Q: What does HSE06 on r²SCAN+rVV10 geometries give for 2H-phase MoTe2 (P63/mmc) with 6.25% substitution of N for Te (dopant density 1.6×10²¹ cm⁻³) (bulk layered crystal, periodic array of neutral dopants, at the undoped r2SCAN+rVV10 lattice, no spin-orbit coupling) (remark: not checked against measurements)?
A: The calculated mean energy of the lowest impurity band in the gap (above the valence band edge) is 0.80 eV, the calculated bottom of the lowest impurity band in the gap (above the valence band edge) is 0.49 eV, the calculated top of the lowest impurity band in the gap (above the valence band edge) is 1.58 eV, the filling of the lowest impurity band in the gap is 50 %, the share on N of the lowest impurity band in the gap is 3 % and the share on N's neighbors of the lowest impurity band in the gap is 65 %.

Q: What does HSE06 on r²SCAN geometries give for MgZnO2 (Pmc21) with 6.25% of the Mg sites occupied by Ge (1.3×10²¹ cm⁻³) (ordered alloy, periodic array of neutral dopants, at the undoped r2SCAN lattice, no spin-orbit coupling) (remark: not checked against measurements; the valence band edge is ill-defined)?
A: The calculated mean energy of the lowest impurity band in the gap (above the valence band edge) is 0.15 eV, the calculated bottom of the lowest impurity band in the gap (above the valence band edge) is 0.07 eV, the calculated top of the lowest impurity band in the gap (above the valence band edge) is 0.24 eV, the filling of the lowest impurity band in the gap is 100 %, the share on Ge of the lowest impurity band in the gap is 0.0 % and the share on Ge's neighbors of the lowest impurity band in the gap is 22 %.